Simulation summary

compound & symmetry & case & functional & remark & result \\
\hline
B1 Mg2 & P-3m1 & - & DFT (PBEsol) & - & N(E) within ~0.4 eV of E$_F$ 0.297 states/eV per atom; polycrystalline shear modulus in the Voigt-Reuss-Hill approximation 42.99 GPa; isotropic Young's modulus in the Voigt–Reuss–Hill (VRH) scheme 106.0 GPa; elastic modulus C$_{11}$ 182.3 GPa; elastic modulus C$_{12}$ 32.03 GPa; elastic modulus C$_{13}$ 22.55 GPa \\
K2MgZrS4 & P2/m & - & r2SCAN meta-GGA & - & incompressibility 51 GPa \\
B8 Fe1 W15 & Imm2 & - & MS-PBEl & - & N(E) within ~0.4 eV of E$_F$ 0.502 states/eV per atom; spin polarisation near the Fermi level -4.82 %; maximum atom-resolved spin moment 2.011 Bohr magnetons \\
TiTaWAl & F-43m & Nb substituting for Ti, 1 in 8 & PET-OMat-S (machine-learned potential) & - & substitution energy E$_{sub}$ 0.5 eV \\
Cu1 Mg1 O4 Pd1 & Imma & neutral V$_{\mathrm{Cu}}$, 28-atom cell, from the pure elements & vdW-DF & doubtful: it includes the strain energy of another functional's geometry & formation energy E$_f$ 1.7 eV \\
(11-20) Pb2 S1 Sn1 Te2 surface & P3m1 & 6.6 Å film & r²SCAN+rVV10+SOC & - & surface energy σ 0.5 J m⁻² \\
(110) La1 Pt1 surface & Fm-3m & 12.6 Å film & r2SCAN meta-GGA & - & surface energy σ 1.1 J m⁻² \\
HfZr2PtAuNiAl3 & Imm2 & - & SevenNet-l3i5 (machine-learned potential) & - & transverse wave speed c$_T$ in a polycrystalline solid 1.664 km/s; Debye characteristic temperature from elastic data 215.6 K \\
Ba4 I4 Te1 & C2/m & - & DFT (PBEsol) & without LO-TO splitting & highest-frequency Γ mode without LO–TO splitting 129 cm^-1 \\
Ga2 In2 S3 Te1 & P3m1 & neutral V$_{\mathrm{In}}$ (site 1 of 2), 32-atom cell, from the pure elements & r²SCAN+D3(BJ) & - & formation energy E$_f$ 3.7 eV \\
Ag1 Pd2 Sn1 & P4/mmm & neutral He$_{\mathrm{i}}$, 32-atom cell & mBEEF & - & N(E) within ~0.4 eV of E$_F$ 0.437 states/eV per atom \\
(001) Mg5 Pd6 Sn1 surface & P2/m & 19.9 Å film & DFT (PBEsol) & - & surface energy σ 1.3 J m⁻² \\